We ran PW91 on LiAsSe2 (Cc) (remark: doubtful: it includes the strain energy of another functional's geometry) and found that its formation energy per atom is -0.58 eV/atom.
When hexagonal AgYMg (P-62m) is calculated with DFT-r2SCAN, the formation energy per atom is -0.30 eV/atom.
When B1 indium arsenide is calculated with DFT-PBE, the formation energy per atom is -0.05 eV/atom. When InAs (F-43m) is measured, the formation enthalpy is -58.6 kJ/mol (298 K).
We ran PET-OMat-S (machine-learned potential) on cubic In4Ni4Eu3 (I-43m) and found that its formation energy per atom is -0.34 eV/atom.
When Cd6SeSTe4 (P3) is calculated with PET-OMat-S+D3(BJ) (machine-learned potential), the formation energy per atom is -0.43 eV/atom.
We ran MACE-MPA-0 (machine-learned potential) on monoclinic InScY2N4 (Cm) and found that its formation energy per atom is -1.26 eV/atom.
When trigonal Ga9In3Te2SeS9 (P31m) is calculated with PBE+D3(BJ), the formation energy per atom is -0.57 eV/atom.
When tetragonal ZrHfSrBaO6 (P4/nmm) is calculated with MACE-MPA-0+D3(BJ) (machine-learned potential), the formation energy per atom is -3.53 eV/atom.
We ran DFT-r2SCAN on trigonal ordered Hf0.25Ti0.75O2 (P3m1) (remark: doubtful: it includes the strain energy of another functional's geometry) and found that its formation energy per atom is -3.30 eV/atom.
When cubic ordered Cs0.25Rb1.75O (P-43m) is calculated with MACE-MPA-0 (machine-learned potential), the formation energy per atom is -0.99 eV/atom.
When rock-salt scandium nitride is calculated with MACE-MPA-0 (machine-learned potential), the formation energy per atom is -1.96 eV/atom. In experiments on it, the formation enthalpy is -297.9 kJ/mol (NaCl type, 298 K).
When tetragonal titanium aluminide (P4/nmm) is calculated with DFT-PBEsol, the formation energy per atom is -0.19 eV/atom. In experiments on TiAl (γ, P4/mmm), the formation enthalpy is -75.32 kJ/mol (300 K).
When rhombohedral Zn3CdS3Se (R3m) is calculated with BLYP (remark: doubtful: it includes the strain energy of another functional's geometry), the formation energy per atom is -0.79 eV/atom.
We ran MACE-MPA-0 (machine-learned potential) on orthorhombic NiFe3B4 (Pmn2_1) and found that its formation energy per atom is -0.33 eV/atom.
We ran SCAN on rutile-type calcium bromide (remark: doubtful: it includes the strain energy of another functional's geometry) and found that its formation energy per atom is -2.41 eV/atom. As measured, CaBr2 (Pnnm) has a formation enthalpy of -682.8 kJ/mol.
We ran vdW-DF2 on monoclinic Zr2GeSiO8 (Pm) and found that its formation energy per atom is -2.81 eV/atom.
When trigonal Sr3Si6N2O12 (P-3) is calculated with MACE-MPA-0+D3(BJ) (machine-learned potential), the formation energy per atom is -2.89 eV/atom.
We ran DFT-r2SCAN on monoclinic PtTiSe3Te (Cm) (remark: doubtful: it includes the strain energy of another functional's geometry) and found that its formation energy per atom is -0.74 eV/atom.
We ran PET-OMat-S (machine-learned potential) on trigonal Ni5Te8 (P-3m1) and found that its formation energy per atom is -0.22 eV/atom.
We ran DFT-r2SCAN on trigonal Sn8Ge4Pb3Si (P3m1) and found that its formation energy per atom is 0.15 eV/atom.
When trigonal GaCCl (P-3m1) is calculated with DFT (LDA), the formation energy per atom is -0.21 eV/atom.
When hexagonal NbTaSc2N4 (P-6m2) is calculated with PET-MAD-S 1.6 (machine-learned potential), the formation energy per atom is -1.91 eV/atom.
We ran MACE-MPA-0 (machine-learned potential) on orthorhombic Hg2Rb (Imma) and found that its formation energy per atom is -0.27 eV/atom.
When AgPtNi2Cd3Sn3 (Pm) is calculated with DFT-r2SCAN, the formation energy per atom is -0.12 eV/atom.
When monoclinic NiPdSi2 (P2_1) is calculated with MACE-MPA-0 (machine-learned potential), the formation energy per atom is -0.39 eV/atom.
When monoclinic La4N3H2F (P2/m) is calculated with DFT-PBEsol, the formation energy per atom is -1.57 eV/atom.
We ran DFT-r2SCAN on tetragonal WPO5 (P4/nmm) and found that its formation energy per atom is -2.27 eV/atom.
We ran DFT (LDA) on monoclinic GaBAl4N6 (Cm) (remark: doubtful: it includes the strain energy of another functional's geometry) and found that its formation energy per atom is -1.41 eV/atom.
When matlockite-type PbFBr is calculated with DFT-PBEsol, the formation energy per atom is -1.72 eV/atom.
When a free-standing 2D crystal of antimony sulfide is calculated with DFT-r2SCAN (remark: doubtful: it includes the strain energy of another functional's geometry), the formation energy per atom is -0.26 eV/atom.
When tetragonal ScLaSi (I4/mmm) is calculated with SevenNet-0 (machine-learned potential), the formation energy per atom is -0.64 eV/atom.
When monoclinic Al4GaInN6 (Cm) is calculated with LAK (remark: doubtful: it includes the strain energy of another functional's geometry), the formation energy per atom is -1.15 eV/atom.